Formula; Space group; System; Theory; Remark; Result
dissociation of adsorbed SiH3N(CH3)2 into SiH2N(CH3)2* and H* on the Ru/Si-terminated (110) surface of CsCl-type RuSi at a Cl precoverage of 7.2 nm⁻²; -; surface cell area 0.97 nm²; r2SCAN+rVV10//rev-vdW-DF2; "the same calculation in rev-vdW-DF2 missed its lab check on clean surfaces' barriers; the barrier may be too high, as the path starts above the reactants' lowest state; the surface itself rearranges; the layer rearranges into a higher form than its reference, and a lower one may exist"; "saddle-point energy with respect to the gaseous reactant -0.86 eV; difference in gas-referenced transition-state energy between the covered and clean surfaces (covered − clean) 1.29 eV"
a-InGaZnO (In:Ga:Zn = 3:1:1); -; "O atom (bonded to 3 In and 1 Zn; 3.14 Å from the defect) at an O vacancy (charge +2; the missing O was bonded to 2 In and 1 Ga; nearest metals Ga at 1.8 Å, In at 2.0 Å, In at 2.5 Å, In at 3.4 Å and Zn at 3.5 Å)"; r²SCAN; "not checked against measurements; a learned potential made the glass; includes a lasting rearrangement of the glass; without the cell's charged background, about 0.2 eV higher per unit of positive charge; with the core hole its sign may differ"; "O 1s BE shift (initial state only) vs. mean O BE of the defect-free film 0.07 eV; defect-induced initial-state shift in the O 1s binding energy of the same atom 0.12 eV"
Ta4N5; I4/m; O trapped at a vacancy of Ta, O next to 3 Ta and 1 N, host N displaced off the lattice sites; PBEsol on rescaled r2SCAN geometries; not checked against measurements; "binding energy of interstitial oxygen to the vacancy excluding ZPE (positive for attraction) 1.32 eV; O–vacancy binding energy (relative to interstitial O, positive for attraction, with r2SCAN ZPE correction) 1.36 eV"
a-InGaZnO4 with OH coverage of 6.9 nm⁻²; -; "O atom (in C2H7OSn; bonded to H and Sn; accepting an H bond from O, donating an H bond to O) of the adsorbed product of the step O-SnMe3* + H2O → O-SnMe2(OH)* + CH4 (earlier: SnMe4 binds at O-H and loses Me as CH4), adsorption density 0.86 nm⁻²"; r2SCAN+rVV10; "one small patch, and a learned potential made the glass; the surface is metastable, as it has a lower form; the product may have lower forms"; "length of the O–H bond 0.98 angstrom; length of the O–Sn bond 1.98 angstrom; accepted H-bond length (H···acceptor, O donor) 1.84 angstrom; hydrogen-bond distance from the donated H to the O acceptor 1.84 angstrom; height z (z = 0 at the top heavy atom of the adsorbate-free surface) 0.2 angstrom"
the reaction Ru(tmm)(CO)3(g) + 26/9 O3(g) → Ru(s) + 4 CO2(g) + 3 CO(g) + 7/3 H2(g) + 2/3 H2O(g); -; tmm: trimethylenemethane; optB88-vdW//rev-vdW-DF2; this method missed its lab check, putting depositions too far uphill; "reaction energy from total electronic energies -19.17 eV; Gibbs reaction energy at 200 °C, all gases at 1 bar each -23.49 eV; Gibbs reaction energy at 300 °C, all gases at 1 bar each -24.30 eV; Gibbs reaction energy at 400 °C, all gases at 1 bar each -25.11 eV"
a-InGaZnO (In:Ga:Zn = 5:1:6); -; "O atom (bonded to 4 In; 3.28 Å from the defect) at an O vacancy (charge 0; the missing O was bonded to 1 In and 3 Zn; nearest metals In at 1.8 Å, Zn at 1.9 Å, Zn at 2.1 Å, Zn at 2.7 Å and Zn at 3.7 Å)"; r²SCAN; "such values missed their lab check; a learned potential made the glass"; "¹⁷O quadrupole coupling constant (C_Q) 2.84 MHz; asymmetry parameter of the nuclear quadrupole interaction 0.52"
clean iridium (111) surface; -; ordered monolayer of the alcohol C10H5F17O (R-OH → RO* + ½ H2, R = 1H,1H,2H,2H-perfluorodecyl), 2.62 molecules per square nanometre, with 1 in the computational cell; rev-vdW-DF2; this kind of calculation missed its lab check; molecular layer thickness, taken as the vertical distance from the uncoated surface's top atom to the layer's top atom, H not counted 11.5 angstrom
surface-hydroxylated (0001) α-Al2O3 (areal density of bridging OH = 15.3 nm⁻²); -; intact adsorbed SiMe3(OEt), adsorption density 0.73 nm⁻²; r2SCAN on r2SCAN+rVV10 geometries; -; adsorbate-induced VL shift vs. the surface before adsorption -0.21 eV
bare monoclinic HfO2(-111); -; N atom (bonded to 2 C and Si) of intact adsorbed SiH(NMe2)3, coverage 0.76 per nm²; HSE06 ΔSCF on r2SCAN+rVV10 geometries; its lab check passed, but had no case like this; N 1s BE (vs. E_vac of the adsorbate-free surface, one-point calibration to experiment) 403.41 eV
rutile stannic oxide; #136; tungsten atom occupying a tin lattice site, charge +1, spin 1/2, about D2h symmetry, nucleus: Sn with 6 O at 2.06 to 2.11 Å, 3.73 Å from the atom with the most spin, mean of 4 alike; DD-PBE0 on HSE06 geometries; sensitive to the k-mesh; N↑ − N↓ in the atom's Voronoi cell 0.005 electrons
α-phase AlF3(11-20); -; ligand transfer F* + SiHCl(CH3)2 → Cl* + SiHF(CH3)2, which hands Cl to a top Al atom (originally bonded to 5 F), 1.39 nm² surface cell; r2SCAN+rVV10; -; "zero-point correction to the activation barrier from the adsorbed state -0.01 eV; ΔZPE of the transition state relative to the separated reactants 0.03 eV; ZPVE correction to the adsorption energy before reaction 0.04 eV"
unfunctionalized AlN(10-10); -; ordered monolayer of the carboxylic acid C12H22O2 (R-COOH → RCOO* + H*, R = undec-10-enyl, H* on a surface anion), 2.59 molecules per square nanometre, with 2 in the computational cell; rev-vdW-DF2; not checked against measurements; "SAM formation energy per molecule vs the unfunctionalized surface and gas-phase precursor (negative if exothermic) -5.26 eV; SAM formation energy per area vs the unfunctionalized surface and gas-phase precursor (favorable when negative) -13.6 eV/nm²"
amorphous indium gallium oxide with an atomic In:Ga ratio of 1:1; -; "H atom (neighbours In at 1.82 Å (which has 5 O), In at 2.44 Å (5 O); nearest O at 2.49 and 2.55 Å) at an O vacancy holding one H (charge -1; as H on metal; the missing O was bonded to 3 In and 1 Ga; nearest metals In at 1.6 Å, Ga at 1.7 Å, In at 2.4 Å, In at 2.4 Å and Ga at 3.6 Å)"; r²SCAN; "such values missed their lab check, which had only other elements; a learned potential made the glass; metals trap two of the electrons, and in HSE06 such forms are almost never as stable as charge +1"; "nuclear quadrupole coupling constant C_Q of ²H 0.045 MHz; asymmetry parameter of the nuclear quadrupole interaction 0.18"
a free-standing (010) film of 6 cation layers cut from non-polar orthorhombic (Pbcn) Hf0.5Zr0.5O2; -; indexed on a 4.9 × 5.7 × 5.2 Å cell, Hf and Zr in alternate planes, with 1 H2O taken up on each face per 26 Å² cell; r2SCAN+rVV10; "not checked against measurements; the bare film is only metastable; it may have no barrier to the lower form; sensitive to the arrangement of H; only metastable"; IP − IP_bare (each from the bulk valence band edge and averaged over both faces) -0.59 eV
stack of α-In2Se3 (fourfold side up), α-In2Se3 (fourfold side down) and α-In2Se3 (fourfold side down) (bottom to top) in AcBbA CaAbC BcCaB stacking; -; stacking listed bottom to top, anions in uppercase; rev-vdW-DF2 with spin-orbit coupling; "not checked against measurements; rough, as the gap is nearly or fully closed"; "layer 2 character of the conduction-band minimum (bottom layer = 1) 4 %; layer 3 character of the conduction-band minimum (bottom layer = 1) 92 %"
gas-phase abstraction Ru(cod)(CO)3 + O → Ru(cyclo[CH2CH2CHCHCH2CHCHCH])(CO)3 + OH; -; cod: 1,5-cyclooctadiene; ωB97X-D3(BJ); -; "first reactant's reacting C–H bond length 1.10 angstrom; C-H Mayer BO (reacting bond, reactant 1) 0.94; Ru partial charge in the first reactant (Hirshfeld scheme) 0.27 e; Hirshfeld partial charge on C at the reaction center of the first reactant -0.07 e"
m-WO3(001), initially bare, θ(HBr) = 3.7 nm⁻²; -; reaction HBr(g) → HBr(surface, split or whole), 1.08 nm² surface cell; r2SCAN+rVV10; not checked against measurements; "cumulative average reaction energy up to this coverage, starting from zero -1.00 eV; mean ΔE_rxn from 2.8 nm⁻² up to this coverage -1.03 eV"
vitreous GeSe; -; reaction Ge-Ge + H2 → Ge-H + H-Ge of one molecule with one Ge-Ge bond, at one 2.52 Å bond picked as typical, with the attacked Ge bonded to 4 Ge, and the leaving Ge to 2 Se and 2 Ge at angles of 85°, 114° and 120° to the bond, at the transition state; r2SCAN+rVV10; "a learned potential made the glass; other bonds change too; the highest of 3 saddles"; "imaginary normal-mode frequency with the remainder of the glass matrix immobilized 30 cm-1; internuclear distance r(Ge–Ge), attacked atom to leaving atom 2.63 angstrom; distance from the molecule-derived attacking H to the attacked Ge site 2.52 angstrom; attacking hydrogen–transferred hydrogen separation 0.82 angstrom; Ge(leaving)–H(transferred) distance 2.79 angstrom"
AlI3* → AlI2* + I* on Al/Rh-terminated RhAl(110) with 4.9 I per nm² already adsorbed; -; surface cell area 1.01 nm²; harmonic transition-state theory on optB88-vdW//rev-vdW-DF2; "the same calculation in rev-vdW-DF2 missed its lab check on clean surfaces' barriers; an adsorbed state may be short-lived; the barrier may be too high, as the path starts above the reactants' lowest state; no saddle, and the path may rise further; may be too fast, as any rise to the separated fragments isn't counted"; "decadic logarithm of the forward rate coefficient in s⁻¹ at 200 °C 8.0; decadic logarithm of the forward rate coefficient in s⁻¹ at 300 °C 8.8; decadic logarithm of the forward rate coefficient in s⁻¹ at 400 °C 9.4"
3C-silicon carbide; -; phosphorus–vacancy pair moving on the silicon sublattice, path: the lowest for long-range travel, charge 0; r²SCAN; "a rival form or path lies close; not checked against measurements"; "lowest principal value of the elastic dipole difference, saddle point minus orientation-averaged ground state (positive = expansive) 1.4 eV; middle principal value of the elastic dipole difference between the transition state and the orientational average of the ground state, positive for expansion 14.0 eV; largest eigenvalue of ΔP_ij = P_ij(saddle) − ⟨P_ij(ground state)⟩ averaged over orientations (positive for lattice expansion) 24.0 eV"
cadmium telluride; -; tin atom occupying a cadmium lattice site; HSE06; -; emission linewidth at room temperature for electron capture by the +2 charge state 0.32 eV
am-SiO2 with a surface concentration of 4.1 Si-CH3 moieties per nm²; -; "surface Si atom (bonded to 2 O and C, and to N of the adsorbate; 1.5 Å below the adsorbate-free surface's top heavy atom) beside adsorbed atomic N, adsorption density 0.69 nm⁻²"; HSE06 ΔSCF on r2SCAN+rVV10 geometries; "its lab check passed, but had no case like this; one small patch, and a learned potential made the glass; at best metastable, as a reacted form is lower; a bond of the surface opens"; "Si 2p3/2 BE (vs. E_vac of the adsorbate-free surface, one-point calibration to experiment) 107.04 eV; silicon 2p3/2 core-electron binding energy shift (ΔCEBE) from the same level in the substrate -1.07 eV"
amorphous GeO2; -; one H2 molecule; r2SCAN on r2SCAN+rVV10 geometries; "not checked against measurements; a learned potential made the glass"; dissolution energy at the most favourable site (referenced to the free gas, negative for binding, 5-cell median) -0.06 eV
third intermediate in the aqueous cleavage of the Ge-Ge bond of Ge(OGeH3)3-GeH3 (a cluster model of germanium under its native oxide) by F⁻; -; "3 further explicit waters, etchant at 1 mol/L, associative path; at this point: with the bond broken and a new group on the center"; B3LYP-D4/C-PCM; -; "distance between the central Ge and the leaving Ge 4.353 angstrom; d(Ge–F) of the new bond 1.875 angstrom; angle θ between the newly formed bond and the bond to the leaving group (LG) 136 degrees"